First-principles data

Crystal & Space group & System & Theory & Result \\
\hline
(110) cubic Sc2NiRu surface & Fm-3m & - & r2SCAN & surface energy 1.89 J/m² \\
(100) monoclinic AgCu4ZnO8 surface & C2/m & - & r2SCAN & vacuum work function 6.36 eV \\
orthorhombic Ba2PtGe2Si & Pmm2 & - & r²SCAN+rVV10 & mean atomic volume 26.3 Å³/atom \\
orthorhombic Ba3Pb2(BO3)3Br & C222_1 & - & r²SCAN+rVV10 & mean atomic volume 16.6 Å³/atom \\
rhombohedral Ba2Co7As24 & R-3 & - & LDA & ρ_calc 7.43 g cm⁻³; E_hull (compound itself excluded from the hull) 67 meV per atom; electronic density of states at the Fermi level N(EF) 0.40 per eV per atom \\
trigonal Eu2HfN3 & P-3m1 & - & r2SCAN & mean atomic volume 14.4 Å³/atom \\
rhombohedral NiMn2TiO6 & R-3 & - & r²SCAN+U & bulk modulus 190 GPa \\
CsHf3B9 & P-3m1 & - & r2SCAN & ρ_calc 5.46 g cm⁻³; E_hull (compound itself excluded from the hull) 199 meV per atom; cohesive energy (E_coh) 6.35 eV/atom; electronic density of states at the Fermi level N(EF) 0.25 per eV per atom \\
hexagonal W3C2 & P6_3/mmc & - & r2SCAN & net spin moment 0.00 μ_B/atom \\
Ca2Nd2Mn2O9 & P321 & - & HSE06 & heat of formation -2.69 eV/atom \\
monoclinic ordered Ga1.5Al0.5O3 & Cm & - & derived from the study of a defect (r²SCAN, against HSE06's band edges), and from the study of self-trapping (r²SCAN, with the carrier's self-interaction removed) & ΔE for replacing h⁺ with H⁺ -1.35 eV \\
LaTi2Bi2O2 & P4/nmm & - & r²SCAN+rVV10 & heat of formation -1.93 eV/atom \\
rhombohedral Mo3NiGe3Si & R3 & - & r2SCAN & net spin moment 0.00 μ_B/atom \\
monoclinic Ba8Ga3 & C2/m & - & r²SCAN+rVV10 & bulk modulus 15 GPa \\
orthorhombic LaAgPd5ThS8 & Pmmm & - & r2SCAN & heat of formation -1.09 eV/atom \\
orthorhombic ScRu2B2 & Fddd & - & r2SCAN & calculated bandgap 0.00 eV \\
monoclinic CsLa2AgTe4 & P2_1/c & - & r²SCAN+rVV10 & mean atomic volume 38.0 Å³/atom \\
tetragonal Li2Zn5TiS8 & P-4 & Cu_i defect & r2SCAN & change in total cell magnetisation on addition of one copper atom 1 μB \\
orthorhombic Ba2Nb2O7 & Imma & - & HSE06 & calculated minimum direct energy gap 4.01 eV \\
hexagonal Nd3BeAlS7 & P6_3 & - & r2SCAN & modulus of elasticity in shear 37 GPa; modulus of elasticity 92 GPa \\
trigonal Li5AgMo2Te3Se4 & P312 & - & HSE06 & calculated minimum direct energy gap 1.05 eV \\
CoAs2O4 & P42/mbc & - & r²SCAN+U, quasi-harmonic to first order & mean linear thermal expansivity α (r2SCAN+U, T = 300 K) 9.9 10⁻⁶/K; mean αL (r²SCAN+U, 300–1000 K) 11.5 10⁻⁶/K; average Grüneisen parameter at 300 K (r2SCAN+U) 0.82; αK_T at 300 K from r²SCAN+U 1.86 MPa/K \\
Ca2SnTe3 & P-3m1 & - & r²SCAN+rVV10 & calculated bandgap 1.52 eV \\
orthorhombic ordered Mn3Fe2Ge2.5Si0.5 & Amm2 & - & r2SCAN & modulus of elasticity in shear 54 GPa; modulus of elasticity 141 GPa \\
MgAlB6 & Cmce & - & HSE06 & calculated minimum direct energy gap 1.20 eV \\
orthorhombic K2CuGaAs2 & Ibam & - & HSE06 & calculated bandgap 1.45 eV \\
triclinic Li2Mg3Ni2AlO8 & P-1 & - & r²SCAN+U & net spin moment 0.19 μ_B/atom \\
Be3B13N15 & R3m & - & DD-RSH-CAM & calculated DD-RSH-CAM Eg(min. direct) − Eg(fundamental) 0.02 eV \\
orthorhombic BaCaMgP2 & Cmc2_1 & - & DD-r²SCANH with spin-orbit coupling & calculated bandgap 1.74 eV \\
(112) orthorhombic Ni3Ru2Al6 surface & Immm & non-spin-polarized & r2SCAN & vacuum work function 4.55 eV \\
triclinic Ba4Fe3Cr(SO4)8 & P-1 & - & r²SCAN+U & modulus of elasticity in shear 28 GPa; modulus of elasticity 68 GPa \\
orthorhombic Sc5Sb2Te2 & Cmce & - & r²SCAN+rVV10 & bulk modulus 74 GPa \\